We ran DFT-r2SCAN on a pair made of a vanadium substitutional on silicon and interstitial carbon in 4H-SiC (4H polytype, charge +1, C3v symmetry, atom: the defect's C, with 1 C and 1 V as neighbours) (remark: the ground state's spin is unsure) and found that its valence angle ∠(C–C–V) is 180 deg.